Relaxed structures from a DFT study of the reaction SiH4* → SiH3* + H* on Si-terminated tetragonal MoSi2(112) precovered with 4.8 Cl per nm²

They can include metastable forms and reference structures, such as a clean host or a free molecule. Learned potentials proposed many of the starting structures, and made any amorphous part.

A slab (Cl6Mo24Si60), relaxed in rev-vdW-DF2 with the first 48 atoms held:
90
Lattice="12.8556 0 0 -3.222 9.6417 0 0 0 25" pbc="T T F"
Si 3.178 3.18 6
Si 9.606 3.18 6
Si -0.039 6.394 6
Si 6.389 6.394 6
Si 3.172 9.608 6
Si 9.6 9.608 6
Si 5.609 2.397 6.673
Si 12.036 2.397 6.673
Si 2.392 5.611 6.673
Si 8.82 5.611 6.673
Si -0.825 8.825 6.673
Si 5.603 8.825 6.673
Mo 1.581 1.583 7.321
Mo 8.009 1.583 7.321
Mo 4.793 4.797 7.321
Mo 11.22 4.797 7.321
Mo 1.576 8.011 7.321
Mo 8.004 8.011 7.321
Si 3.982 0.769 7.968
Si 10.41 0.769 7.968
Si 0.765 3.983 7.968
Si 7.193 3.983 7.968
Si 3.977 7.197 7.968
Si 10.404 7.197 7.968
Si 3.196 3.199 8.641
Si 9.624 3.199 8.641
Si -0.02 6.413 8.641
Si 6.407 6.413 8.641
Si 3.191 9.627 8.641
Si 9.619 9.627 8.641
Mo 5.597 2.385 9.289
Mo 12.024 2.385 9.289
Mo 2.38 5.599 9.289
Mo 8.808 5.599 9.289
Mo -0.836 8.813 9.289
Mo 5.591 8.813 9.289
Si 1.57 1.571 9.937
Si 7.997 1.571 9.937
Si 4.781 4.785 9.937
Si 11.209 4.785 9.937
Si 1.564 7.999 9.937
Si 7.992 7.999 9.937
Si 4 0.787 10.609
Si 10.428 0.787 10.609
Si 0.784 4.001 10.609
Si 7.212 4.001 10.609
Si 3.995 7.215 10.609
Si 10.423 7.215 10.609
Mo 3.196 3.199 11.248
Mo 9.624 3.199 11.249
Mo -0.021 6.413 11.248
Mo 6.407 6.413 11.248
Mo 3.19 9.627 11.248
Mo 9.618 9.627 11.248
Si 5.615 2.404 11.861
Si 12.043 2.404 11.861
Si 2.398 5.618 11.861
Si 8.826 5.617 11.861
Si -0.818 8.832 11.861
Si 5.609 8.832 11.861
Si 1.573 1.577 12.773
Si 8.002 1.577 12.773
Si 4.785 4.791 12.772
Si 11.212 4.791 12.773
Si 1.568 8.005 12.773
Si 7.996 8.005 12.771
Mo 4.01 0.798 13.131
Mo 10.439 0.798 13.131
Mo 0.794 4.012 13.131
Mo 7.222 4.012 13.131
Mo 4.005 7.226 13.131
Mo 10.433 7.226 13.131
Si 3.163 3.172 13.842
Si 9.591 3.171 13.842
Si -0.054 6.385 13.842
Si 6.374 6.386 13.842
Si 3.157 9.6 13.842
Si 9.585 9.599 13.841
Si -0.779 2.454 14.468
Si 5.644 2.459 14.467
Si 2.428 5.672 14.468
Si 8.857 5.672 14.467
Si -0.789 8.886 14.468
Si 5.641 8.885 14.467
Cl -0.775 2.454 16.555
Cl 5.644 2.461 16.554
Cl 2.429 5.675 16.555
Cl 8.857 5.676 16.554
Cl -0.789 8.891 16.555
Cl 5.643 8.888 16.553
